[r²SCAN] strontium lanthanum zinc oxide SrLa2ZnO5 (No. 14): V/N = 15 Å3/atom
[r²SCAN] intermetallic SrW3 (No. 71): V/N = 24 Å3/atom
[HSEsol] intermetallic Rb3MgInSn3 (No. 19): V/N = 41 Å3/atom
[r²SCAN] ZrRuO4 (I41/amd): V/N = 10 Å3/atom
[r2SCAN+rVV10] SnGe2O5 (No. 65): V/N = 11 Å3/atom
[r²SCAN] indium tantalum oxide InTaO2 (No. 148): V/N = 17 Å3/atom
[r2SCAN+U] manganese iridium oxide Mn2Ir3O8 (No. 212): V/N = 12 Å3/atom
[r²SCAN] vanadium tungsten nitride VWN3 (No. 70): V/N = 10 Å3/atom